Simulation summary

DFT (LDA) run on NbSe2, 2D form finished: work function = 5.77 eV
PBE+D3(BJ) run on B4N3P (P-6m2, #187) finished: formation energy = -0.26 eV per atom